[SevenNet-0 (machine-learned potential)] YZrB4 in Immm: polycrystalline shear modulus in the Voigt-Reuss-Hill approximation = 115.1 GPa, VRH Young's modulus = 288.2 GPa, ω_max(Γ) of the simulation cell = 674.9 cm⁻¹, VRH Poisson's ratio = 0.252, longitudinal wave speed cL in a polycrystal = 7.889 km s⁻¹, polycrystalline shear wave velocity = 4.542 km s⁻¹
[MACE-MPA-0 (machine-learned potential)] NbTaCN in P3m1, trigonal: polycrystalline shear modulus in the Voigt-Reuss-Hill approximation = 107.2 GPa, VRH Young's modulus = 286.2 GPa, C11 = 481.1 GPa, C12 = 205.7 GPa, C13 = 162.0 GPa, C33 = 571.7 GPa
[PBEsol] Nb2AsP in Pmm2, orthorhombic (remark: doubtful): polycrystalline shear modulus in the Voigt-Reuss-Hill approximation = 105.5 GPa, VRH Young's modulus = 267.2 GPa, VRH Poisson's ratio = 0.266, longitudinal wave speed cL in a polycrystal = 6.685 km s⁻¹, polycrystalline shear wave velocity = 3.773 km s⁻¹, θD from the mean sound velocity = 492.4 K
[PBE] SnZnCdGeO6 in R3, rhombohedral: polycrystalline shear modulus in the Voigt-Reuss-Hill approximation = 40.47 GPa, VRH Young's modulus = 104.8 GPa, C11 = 256.3 GPa, C12 = 114.8 GPa, C13 = 41.44 GPa, C33 = 66.03 GPa
[r2SCAN] InN in F-43m, cubic: polycrystalline shear modulus in the Voigt-Reuss-Hill approximation = 54.79 GPa, VRH Young's modulus = 145.4 GPa, C11 = 178.4 GPa, C12 = 120.5 GPa, C44 = 83.77 GPa, VRH Poisson's ratio = 0.327
[SevenNet-l3i5 (machine-learned potential)] VZrS8 in P422, tetragonal: polycrystalline shear modulus in the Voigt-Reuss-Hill approximation = 23.39 GPa, VRH Young's modulus = 61.04 GPa, C11 = 99.08 GPa, C12 = 49.81 GPa, C13 = 17.16 GPa, C33 = 104.7 GPa
[PET-MAD-S 1.6 (machine-learned potential)] SnZr3GeC3 in R3m, rhombohedral: polycrystalline shear modulus in the Voigt-Reuss-Hill approximation = 41.17 GPa, VRH Young's modulus = 107.9 GPa, ω_max(Γ) of the simulation cell = 585.3 cm⁻¹
[PET-MAD-S 1.6 (machine-learned potential)] MoSi4C5 in P3m1, trigonal: polycrystalline shear modulus in the Voigt-Reuss-Hill approximation = 124.8 GPa, VRH Young's modulus = 311.6 GPa, C11 = 398.4 GPa, C12 = 108.5 GPa, C13 = 94.45 GPa, C33 = 464.8 GPa
[MACE-MPA-0 (machine-learned potential)] BiPTa2O4Se4 in Cm, monoclinic: polycrystalline shear modulus in the Voigt-Reuss-Hill approximation = 14.85 GPa, VRH Young's modulus = 37.08 GPa, ω_max(Γ) of the simulation cell = 805.0 cm⁻¹, energy relative to the composition-weighted average of BiTaO2Se2 and PTaO2Se2 in their Pm forms = -13.08 meV per atom, VRH Poisson's ratio = 0.249, longitudinal wave speed cL in a polycrystal = 2.683 km s⁻¹
[PBEsol] ZnCd4S3Se2 in R3m, rhombohedral: polycrystalline shear modulus in the Voigt-Reuss-Hill approximation = 17.90 GPa, VRH Young's modulus = 48.77 GPa, C11 = 85.56 GPa, C12 = 44.76 GPa
[Stillinger-Weber (force field)] Zn4SeS2Te in Amm2, orthorhombic: polycrystalline shear modulus in the Voigt-Reuss-Hill approximation = 35.33 GPa, VRH Young's modulus = 93.16 GPa, ω_max(Γ) of the simulation cell = 429.2 cm⁻¹, energy relative to the composition-weighted average of Zn4Se3Te and Zn4S3Te in their Amm2 forms = -2.522 meV per atom, VRH Poisson's ratio = 0.319, longitudinal wave speed cL in a polycrystal = 5.246 km s⁻¹
[MACE-MPA-0 (machine-learned potential)] Si7C in P-43m, cubic: polycrystalline shear modulus in the Voigt-Reuss-Hill approximation = 39.17 GPa, VRH Young's modulus = 101.2 GPa, mixing energy relative to Si and C in the Fd-3m structure = 169.5 meV per atom, VRH Poisson's ratio = 0.293, calculated Vickers hardness (empirical relation) = 5.914 GPa, longitudinal wave speed cL in a polycrystal = 7.312 km s⁻¹
[PET-OMat-S (machine-learned potential)] Pt3Ni3Zr2Hf4Ge6 in Pmm2, orthorhombic: polycrystalline shear modulus in the Voigt-Reuss-Hill approximation = 67.41 GPa, VRH Young's modulus = 174.0 GPa, ω_max(Γ) of the simulation cell = 248.3 cm⁻¹, energy relative to the composition-weighted average of Zr2NiPtGe2 and Hf2NiPtGe2 in their P-4m2 forms = -0.634 meV per atom
[PBE] LiGaSSe in P3m1: polycrystalline shear modulus in the Voigt-Reuss-Hill approximation = 23.45 GPa, VRH Young's modulus = 61.21 GPa, C11 = 112.2 GPa, C12 = 51.00 GPa, C13 = 18.48 GPa, C33 = 84.68 GPa
[MACE-MPA-0 (machine-learned potential)] Cd2SnGeO6 in R3: polycrystalline shear modulus in the Voigt-Reuss-Hill approximation = 74.52 GPa, VRH Young's modulus = 192.3 GPa, C11 = 298.2 GPa, C12 = 133.2 GPa, C13 = 91.95 GPa, C33 = 192.2 GPa
[PET-OMat-S (machine-learned potential)] NbMn in R-3m: polycrystalline shear modulus in the Voigt-Reuss-Hill approximation = 26.48 GPa, VRH Young's modulus = 75.93 GPa, C11 = 257.5 GPa, C12 = 140.8 GPa, C13 = 160.7 GPa, C33 = 291.0 GPa